First-principles data

Task: estimate the ωB97M-V/SMD//B3LYP-D4 result for the aqueous oxidation of the Si-H bond of Si-H at a corner of a ten-atom cage cut from silicon and capped with H, as on a (111) face (a cluster model of silicon) by ClO⁻ (with 3 extra water molecules treated explicitly, 1 mol L⁻¹ etchant, oxidation via a multistep mechanism) (remark: this method missed its lab check; the change with temperature is unreliable; only the oxidant's O transfer was searched, and its Cl transfer may be much faster).
Answer: ΔG‡(80 °C, largest rise from reactants or any earlier minimum) 104.4 kJ mol⁻¹ and log10 of the Eyring rate constant per bond (s⁻¹) at 80 °C and 1 M etchant -2.6

Task: estimate the ωB97M-V/SMD//B3LYP-D4 result for the aqueous oxidation of the Ge-H bond of Ge(SiH3)3-H (a cluster model of SiGe) by peracetic acid with HF (3 further explicit waters, etchant at 1 mol/L, its parts already together, one-step oxidation) (remark: this method missed its lab check; the change with temperature is unreliable; B3LYP-D4 and ωB97M-V disagree, so the saddle may be misplaced; probably too high, as this functional overestimates saddles with a long O-O bond; ωB97M-V's barriers for Ge and SiGe are far above those from measured etch rates).
Answer: ΔG‡(80 °C, largest rise from reactants or any earlier minimum) 137.0 kJ mol⁻¹ and log10 of the pseudo-first-order Eyring rate constant per bond in s⁻¹ at 80 °C and 1 mol/L preassociated etchant -7.4

Q: What does ωB97M-V/SMD//B3LYP-D4 give for the aqueous cleavage of the Si-Cl bond of Si(SiH3)3-Cl (a cluster model of silicon after a halogen's etch) by HF (2 further explicit waters, etchant at 1 mol/L, associative path) (remark: this method missed its lab check; the change with temperature is unreliable)?
A: The ΔG‡(80 °C, largest rise from reactants or any earlier minimum) is 68.3 kJ mol⁻¹ and the log10 of the Eyring rate constant per bond (s⁻¹) at 80 °C and 1 M etchant is 2.8.

Task: estimate the ωB97M-V/SMD//B3LYP-D4 result for the aqueous cleavage of the Si-C bond of SiF3-CH2SiH3 (a cluster model of SiC or SiCO) by F⁻ with NH4⁺ (microsolvated by 3 additional H2O, c(preassociated etchant) = 1 mol/L, associative path) (remark: this method missed its lab check; the change with temperature is unreliable).
Answer: maximum Gibbs energy rise from the reactants or any on- or off-path minimum to a later transition state at 80 °C 123.7 kJ mol⁻¹ and log10 of the pseudo-first-order Eyring rate constant per bond in s⁻¹ at 80 °C and 1 mol/L preassociated etchant -5.4